Simulation summary

crystal	symmetry	theory	result
indium gallium nitride (In$_2$GaN$_3$)	I-4m2	r²SCAN	volumetric mass density 6.708 g cm⁻³; ⟨d$_{NN}$⟩ 2.066 angstrom; cell length a 3.402 angstrom; c 14.60 angstrom; mean N-site bond distance (CN = 4) 2.094 angstrom
intermetallic V$_4$CrFe	P4/mmm	r²SCAN	volumetric mass density 7.045 g cm⁻³; ⟨d$_{NN}$⟩ 2.491 angstrom; cell length a 2.888 angstrom; c 8.807 angstrom; mean Fe-site bond distance (CN = 8) 2.489 angstrom
yttrium niobium germanide (YNbGe)	P4/nmm	r²SCAN	volumetric mass density 6.638 g cm⁻³; ⟨d$_{NN}$⟩ 2.848 angstrom; cell length a 4.037 angstrom; c 7.812 angstrom; mean Ge-site bond distance (CN = 9) 2.909 angstrom
intermetallic Ca$_4$Zn$_2$NiRu$_3$	Cm	r²SCAN	volumetric mass density 5.369 g cm⁻³; ⟨d$_{NN}$⟩ 2.684 angstrom; cell length a 6.645 angstrom; lattice parameter b 9.218 angstrom; c 6.631 angstrom; β (conventional cell) 96.01 degrees